Computed values

We ran HSE06 hybrid DFT on In$_2$Al$_6$Sb$_5$As$_3$ [P3m1, #156] (-1.5% biaxial strain in the (0001) plane) (remark: doubtful: the run may have ended in a false, metastable or unconverged electronic or spin state) and found that its theoretical lowest direct band-gap energy E$_{dir}$ is 0.330 eV and its median energy of optical transitions is 4.319 eV.